surface step Al(C2H5)3I* + TiI3* → Al(C2H5)2I* + Ti(C2H5)I3* on the aluminum-terminated (110) face of Al3Ti / r2SCAN+rVV10//rev-vdW-DF2 (remark: the same calculation in rev-vdW-DF2 missed its lab check; may include the slab's own magnetism; the barrier may be too low, as DFT didn't follow the whole path) / activation barrier from the separately adsorbed reactants 0.64 eV